Simulation summary

formula, theory, nearest-neighbour Rh_ads–Al_surf distance [Å], shortest Rh(adsorbate)–Rh(surface) bond length [Å], nearest-neighbour P_ads–Rh_surf distance [Å], longest Rh-C bond length in the adsorbate [Å], internal C-C bond length of the adsorbate [Å], longest Rh-P bond length in the adsorbate [Å]
Rh(C2H4)(PF3)2 adsorbed on RhAl(110) exposing both Al and Rh atoms, rev-vdW-DF2, 2.49, 2.96, 2.92, 2.31, 1.39, 2.23